DFT results

* Hf2Mn (Fd-3m): r²SCAN energy of the cheapest swap of two unlike atoms 0.90 eV